hybrid DFT (HSE06) gives InBi₃O₆ [R3̄] a theoretical E_gap of 3.50 eV. hybrid DFT (HSE06) gives GaGe₂Sb [I4̄2d] a theoretical E_gap of 0.41 eV. evGW0 gives ZnGeO₃ [Pnma] a theoretical E_gap of 4.75 eV. hybrid DFT (HSE06) gives laurite (RuS₂) a theoretical E_gap of 1.71 eV. In the lab, it shows a band gap of 1.3 eV (indirect). DD-RSH-CAM with spin-orbit coupling gives WSc₆O₁₂ [R3̄] a theoretical E_gap of 5.59 eV. DFT (r2SCAN) predicts that W3Fe2Si3 [P63/mcm] has a theoretical E_gap of 0.00 eV. DD-r2SCANH with spin-orbit coupling predicts that NaSbP₂O₈ [R3̄] has a theoretical E_gap of 7.01 eV. hybrid DFT (HSE06) predicts that MgCl₂·2H₂O [C2/m] has a theoretical E_gap of 6.96 eV. an optimally tuned hybrid with spin-orbit coupling predicts that ZnBeGe2N4 [I-4] has a theoretical E_gap of 4.13 eV. hybrid DFT (HSE06) predicts that BiCsF₆ [R3̄] has a theoretical E_gap of 5.40 eV. r2SCANh predicts that Tl4Au6Se5 [P31m] has a theoretical E_gap of 1.73 eV. r2SCAN+U predicts that VO2(M1) [P21/c] has a theoretical E_gap of 0.54 eV. Experiment gives it a band gap of 0.6 eV (298 K). hybrid DFT (HSE06) predicts that Sn₂AgSb₃ [Cc] has a theoretical E_gap of 0.00 eV. DD-r2SCANH with spin-orbit coupling predicts that ZnBaO₂ [Cmcm] has a theoretical E_gap of 4.96 eV. hybrid DFT (HSE06) gives Ca₂SeS [R3̄m] a theoretical E_gap of 3.05 eV. hybrid DFT (HSE06) predicts that SrAl2Te2Se2 [Cccm] has a theoretical E_gap of 2.92 eV. hybrid DFT (HSE06) gives HfAgRbTe₃ [P2₁/m] a theoretical E_gap of 0.77 eV. hybrid DFT (HSE06) predicts that Tl2CdGeTe4 [I-42m] has a theoretical E_gap of 0.71 eV. hybrid DFT (HSE06) predicts that Sr5O4 [I4/m] has a theoretical E_gap of 0.56 eV. hybrid DFT (HSE06) predicts that Cu4TiTe4 [I-42m] has a theoretical E_gap of 1.57 eV. evGW0 gives zinc-blende AlN a theoretical E_gap of 5.51 eV. Experimentally, it has a band gap of 5.34 eV (zincblende). hybrid DFT (HSE06) predicts that Cu₃TlTe₃ [R3̄] has a theoretical E_gap of 0.00 eV. hybrid DFT (HSE06) gives LaNaTe₂O₈ [I4̄] a theoretical E_gap of 4.45 eV. hybrid DFT (HSE06) predicts that InMgCuTe₃ [C222] has a theoretical E_gap of 1.35 eV.